CaBi2SiO6 (Pnma, no. 62) was studied in r2SCAN meta-GGA, where its E_form equals -2.25 eV per atom.
Within r2SCAN meta-GGA, the cadmium beryllium oxide Cd3Be2O5 (P-42_1m, no. 113) is found to have a crystal density of 6.73 g/cm^3, an energy above the lowest-energy combination of other phases of 42 meV/atom, an E_coh per atom of 4.40 eV per atom and a DOS(EF) of 0.02 per eV per atom.